gas-phase oxidative addition NbHCp2 + N2H4 → NbH(NH2)2Cp2 by ωB97X-D3(BJ) => Hirshfeld (stockholder) charge of niobium in the product 0.65 e